Calculated properties

| crystal | space group | method | near-Fermi-level density of states (DOS, window half-width ≈ 0.2 eV) [states/eV per atom] | mean Fermi velocity ⟨v_F⟩ [10⁵ m/s] |
|---|---|---|---|---|
| Hf-Pd compound Hf2Pd | I4/mmm, No. 139 | r2SCAN meta-GGA | 0.588 | 4.942 |